Calculated properties

r²SCAN+rVV10 predicts that a P-for-Te substitution (PTe) (next to 3 Bi) in BiGeSbTe4 (space group R3m, No. 160) (on 1 of 16 sublattice sites) has a substitution energy E<sub>sub</sub> of 1.08 eV.
vdW-DF-cx gives a Se-on-O substitution (next to 2 Nb and 1 W) in Nb<sub>2</sub>WVO<sub>8</sub> (space group #10) (1-in-16 replacement) a density of states within about 0.4 eV of the Fermi energy of 0.512 states/eV per atom, a spin polarization around the Fermi energy of 30.61 %, a total spin moment m<sub>s</sub> of the cell of 4.008 μ_B and a maximum site-projected spin moment of 1.479 μ_B.